Calculated properties

a-HfO2 between two W(110) contacts (6.2 extra O/nm²), added O atom (bonded to 3 W at 2.03 to 2.08 Å; 1.3 Å outside the electrode's outer plane) at interstitial O (1.3 Å outside the electrode's outer plane) in a stack by r2SCAN (remark: one small model of the interface; the stack has a lower, rebuilt form; includes a wider rearrangement of the stack) → Bader charge of O (ground state) -1.14 e
monoclinic ZrO2, N–Y complex (N_O–Y_Zr), charge +4, at a 3-fold site of O, C1 symmetry, local vibrational mode: the highest of 3, mainly a stretch of O-N by HSE06 at r2SCAN's lattice (remark: its lab check passed, but had no case like this; the structure may be metastable in r2SCAN) → harmonic wavenumber 1464 cm-1
Ru(0001) surface with a 1/4 ML p(2×2) oxygen adlayer in hcp hollow sites, C atom (bonded to N and 3 C; one of 2 alike) of intact adsorbed SiH2(NHtBu)2, adsorbed at a surface density of 0.57 × 10¹⁴ per cm² by r2SCAN ΔSCF on r2SCAN+rVV10 geometries (remark: not checked against measurements; at best metastable, as a reacted form is lower) → core-level C 1s binding-energy shift (relative to C bonded to N and 3 C in gaseous SiH2(NHtBu)2, after adding the adsorbate-free surface's work function) -0.43 eV, initial-state part of the C 1s shift (relative to C bonded to N and 3 C in gaseous SiH2(NHtBu)2, after adding the adsorbate-free surface's work function) 1.07 eV, final-state (screening) part of the C 1s shift (relative to C bonded to N and 3 C in gaseous SiH2(NHtBu)2, after adding the adsorbate-free surface's work function) -1.50 eV
near-interface Zn_Hf in an a-HfO2/a-In3GaZn2O8 stack, site in the amorphous HfO2 film, 1.7 Å off interface 2, CN = 6 (O) by HSE06 (remark: one site in one model) → net spin moment (charge state -2) 0.00 μB, length of the Zn atom's shortest bond, to O (charge state -2) 1.917 Å, intrinsic atomic orbital (IAO) charge of the Zn atom (charge state -2) 1.51 e
a shorted capacitor of polar (Pca21) HfO2 (001) between N-ended HfN(111) electrodes, 8 cation planes thick, rock-salt HfN strained to fit the film, abrupt single-domain model, polarization counted from cubic fluorite, planes counted from the interface that the polarization points away from by r2SCAN+rVV10 (remark: not checked against measurements; the electrode is strained by up to 5.8%; an electrode reconstructed) → density of states at the Fermi level in cation plane 1 0.00060 per eV per cation, density of states at the Fermi level in cation plane 2 1.7e-05 per eV per cation, density of states at the Fermi level in cation plane 3 2.1e-06 per eV per cation, density of states at the Fermi level in cation plane 4 4.4e-07 per eV per cation, density of states at the Fermi level in cation plane 5 3.6e-06 per eV per cation, density of states at the Fermi level in cation plane 6 3.8e-05 per eV per cation
diamond (C), Mg interstitial defect, in the q = -2 charge state by HSE06 (remark: from a small supercell, whose images affect the defect strongly) → distance from Mg to C (the nearest C) 1.80 Å, stretching force constant between Mg and C (the nearest C) 25.4 eV/Å², distance from Mg to C (the 2nd nearest C) 1.82 Å, stretching force constant between Mg and C (the 2nd nearest C) 24.9 eV/Å², distance from Mg to C (the 3rd nearest C) 1.85 Å, stretching force constant between Mg and C (the 3rd nearest C) 21.9 eV/Å²
a 6-atom Nb cluster on bare θ-TaN(0001), ending in Ta, lowest form found, unreacted with the surface by PBEsol (remark: the same calculation in r2SCAN+rVV10 missed its lab check; a larger cell may hold a lower, longer shape; the program warned about an electronic state) → binding energy per atom against free atoms (positive if bound) 7.35 eV
3C-SiC, Al–C complex (Al_Si–C_Si), 3C polytype, charge 0, spin 1/2, about Cs symmetry, nucleus: Al with 4 C at 1.95 to 2.19 Å, part of the defect, 2.19 Å from the atom with the most spin by r2SCAN on HSE06 geometries → quadrupole coupling eQVzz/h of ²⁷Al 15.4 MHz, net spin on the atom (in its Voronoi cell) 0.045 electrons
cubic zinc-blende AlN with 12.5% of the cations substituted by Mg and 12.5% by Hf, σ = 0, single SQS configuration, Al36Mg6Hf6N48 by HSE06 on r2SCAN+rVV10 geometries (remark: not checked against measurements) → highest filled level relative to the wurtzite phase's (aligned at the anions) 0.37 eV, lowest empty level relative to the wurtzite phase's (aligned at the anions) -1.08 eV
ferroelectric orthorhombic HfO2, Al–H complex (Al_Hf–H_i), charge -1, spin 1/2, about C1 symmetry, nucleus: Hf with 7 O at 2.05 to 2.44 Å, with the most spin by r2SCAN on HSE06 geometries (remark: hardly checked against measurements for such a metal; this charge is never the stable one; the electron may be partly the host's own; the orbital term is left out, and may be large; the isotropic part lacks core polarization) → isotropic ¹⁷⁷Hf hyperfine coupling a -7.65 MHz, axial ¹⁷⁷Hf hyperfine coupling b (A∥ = a + 2b) 4.86 MHz
amorphous In-Ga-Zn oxide (In:Ga:Zn = 10:1:1), In atom (bonded to 5 O at 2.07 to 2.28 Å), defect-free, quenched sample 5 by r2SCAN with semicore states (remark: such values missed their lab check, which had only other elements; a learned potential made the glass) → quadrupole coupling C_Q of ¹¹⁵In 290 MHz
unpassivated (10-10) face of wurtzite ZnO, ordered monolayer of the sulfonic acid C6H6O3S (R-SO3H → RSO3* + H*, R = phenyl, H* on a surface anion), 2.98 molecules/nm², 1 per cell by rev-vdW-DF2 (remark: not checked against measurements) → reaction energy per molecule (from the uncoated surface and the gas, negative if favourable) -2.90 eV, reaction energy per area (from the uncoated surface and the gas, negative if favourable) -8.7 eV/nm²